## orthorhombic ZrTiN (Cmmm, #65)
HISS results
density of states within about 0.4 eV of the Fermi level: 0.366 states/eV per atom
highest zone-centre vibration of the computed cell: 600.9 cm⁻¹
energy of mixing from Zr2N and Ti2N in the Pnnm structure: 47.43 meV/atom

## monoclinic Sc₄TiVNi₆ (C2/m, #12), under 5 GPa pressure
BEEF-vdW results
density of states within about 0.4 eV of the Fermi level: 0.990 states/eV per atom

## rhombohedral Ag₃SbO₄ (R3c, #161)
GGA-PBEsol results
density of states within about 0.4 eV of the Fermi level: 0.404 states/eV per atom

## tetragonal Hf₂Zr₃TaCu₂ (I4mm, #107)
r2SCAN+SOC results
density of states within about 0.4 eV of the Fermi level: 0.863 states/eV per atom
energy of mixing from HfZr2Cu and HfTa2Cu in the P4/mmm structure: 20.86 meV/atom

## Y3SbAsSe (C2)
revTPSS results
density of states within about 0.4 eV of the Fermi level: 0.301 states/eV per atom

## monoclinic ordered Sr₂.₅Ca₀.₅Ag₂Li (C2/m, #12)
r2SCAN+SOC results
density of states within about 0.4 eV of the Fermi level: 0.747 states/eV per atom

## In6AlN6Sb (R3m)
GGA-PBEsol results
density of states within about 0.4 eV of the Fermi level: 0.142 states/eV per atom

## trigonal HfNb₅C₃N₃ (P3m1, #156)
r2SCAN-L results
density of states within about 0.4 eV of the Fermi level: 0.334 states/eV per atom

## Ga3NAs2 (Imm2)
AM05 results
density of states within about 0.4 eV of the Fermi level: 0.043 states/eV per atom

## monoclinic W₂GaC (Cm, #8)
HSEsol results
density of states within about 0.4 eV of the Fermi level: 0.422 states/eV per atom

## orthorhombic Ti₂Ge (Fmmm, #69)
mBEEF results
density of states within about 0.4 eV of the Fermi level: 0.888 states/eV per atom

## TaVSn2 (I4mm)
r2SCAN+SOC results
density of states within about 0.4 eV of the Fermi level: 0.725 states/eV per atom

## Y2PtGa (Amm2)
GGA-PBEsol results
density of states within about 0.4 eV of the Fermi level: 0.774 states/eV per atom
highest zone-centre vibration of the computed cell: 197.9 cm⁻¹

## orthorhombic Pb₃Si₃Ge₂ (Pmm2, #25)
HSE12s results
density of states within about 0.4 eV of the Fermi level: 0.177 states/eV per atom
highest zone-centre vibration of the computed cell: 367.6 cm⁻¹
energy of mixing from Pb3Ge5 and Pb3Si5 in the Pmm2 structure: 17.71 meV/atom

## BaCaIn2N2 (Imma), on the lattice of BaSrIn2N2
GGA-PBEsol results
density of states within about 0.4 eV of the Fermi level: 0.201 states/eV per atom

## tetragonal MnSn₂ (I4/mcm, #140)
HSE results
density of states within about 0.4 eV of the Fermi level: 0.452 states/eV per atom
spin polarisation near the Fermi level: -20.14 %
largest spin moment on one atom: 4.267 μB
observed: ordered moment 2.36 μB (CuAl2 (C16) type, for Mn, 77 K, neutron diffraction)

## tetragonal ordered BaCa₄Zn₀.₅Cd₀.₅ (I4/mmm, #139)
LDA results
density of states within about 0.4 eV of the Fermi level: 1.222 states/eV per atom

## orthorhombic FeRuAl₄ (Cmmm, #65)
LDA results
density of states within about 0.4 eV of the Fermi level: 0.309 states/eV per atom
energy of mixing from RuAl2 and FeAl2 in the I4/mmm structure: 20.91 meV/atom

## tetragonal ZnAg₃Zr₄Bi₄ (I4mm, #107)
r²SCAN results
density of states within about 0.4 eV of the Fermi level: 0.736 states/eV per atom

## trigonal Pb₇Ge₄Si (P3m1, #156)
GGA-PBEsol results
density of states within about 0.4 eV of the Fermi level: 0.403 states/eV per atom

## tetragonal Y₂Ag₃AuIn₂ (P4̄m2, #115)
TM results
density of states within about 0.4 eV of the Fermi level: 0.359 states/eV per atom
energy of mixing from YAg2In and YAu2In in the Fm-3m structure: -5.452 meV/atom

## monoclinic Li₂CdTi₆C₃ (Cm, #8)
AM05 results
density of states within about 0.4 eV of the Fermi level: 0.711 states/eV per atom
largest spin moment on one atom: 0.000 μB

## tetragonal CaLaTi₄Ir₆ (I4/mmm, #139)
SCAN+rVV10 results
density of states within about 0.4 eV of the Fermi level: 0.487 states/eV per atom
energy of mixing from CaTi2Ir3 and LaTi2Ir3 in the P4/mmm structure: 6.785 meV/atom

## trigonal ordered Hf₀.₂Ti₀.₈S₀.₈Se₁.₂ (P3m1, #156)
r2SCAN+rVV10 results
density of states within about 0.4 eV of the Fermi level: 0.286 states/eV per atom

## ZrTaAlC (Cm)
rev-vdW-DF2 results
density of states within about 0.4 eV of the Fermi level: 0.357 states/eV per atom

## cubic ordered Sc₃Al₀.₅Ga₀.₅N (Fm3̄m, #225)
HSE results
density of states within about 0.4 eV of the Fermi level: 0.372 states/eV per atom
shear modulus (Hill average): 97.34 GPa
Young's modulus (Hill average): 229.4 GPa
highest zone-centre vibration of the computed cell: 520.7 cm⁻¹
energy of mixing from Sc3GaN and Sc3AlN in the Pm-3m structure: 0.547 meV/atom
Poisson's ratio (Hill average): 0.179

## triclinic Pt₃Se₆S₂ (P1, #1)
r²SCAN results
density of states within about 0.4 eV of the Fermi level: 0.426 states/eV per atom
highest zone-centre vibration of the computed cell: 303.4 cm⁻¹

## hexagonal ZrWN₂ (P6̄, #174)
GGA-PBEsol results
density of states within about 0.4 eV of the Fermi level: 0.168 states/eV per atom
shear modulus (Hill average): 164.1 GPa
Young's modulus (Hill average): 415.7 GPa
elastic constant C11: 489.3 GPa
elastic constant C12: 208.5 GPa
elastic constant C13: 164.0 GPa

## α-ZrSi (Pnma)
GGA-PBEsol results
density of states within about 0.4 eV of the Fermi level: 0.310 states/eV per atom

## In2Sb (P63/mmc)
HSE results
density of states within about 0.4 eV of the Fermi level: 0.340 states/eV per atom

## Nb3MoS8 (R3m)
GFN1-xTB (tight binding) results
remark: doubtful: it relaxed to a cell whose proportions differ from the given one's by over 8%
density of states within about 0.4 eV of the Fermi level: 0.797 states/eV per atom

## orthorhombic In₂Ga₃BSb₆ (Pmm2, #25)
r2SCAN+SOC results
density of states within about 0.4 eV of the Fermi level: 0.070 states/eV per atom